Simulation summary

At the r²SCAN+rVV10 level, the reaction O-InEt2* + O3 → O-InEt(OOOEt)* (oxidant's insertion; following O-H* + InEt3 → O-InEt2* + C2H6; the grafted In is bonded to one O and one OH of the surface) on α-cristobalite SiO2(101) with 4.9 single silanols per nm² (1.63 nm² cell) shows a d(In-O) of the new bond, product of 2.12 angstrom and a d(C-O) of the new bond, product of 1.43 angstrom.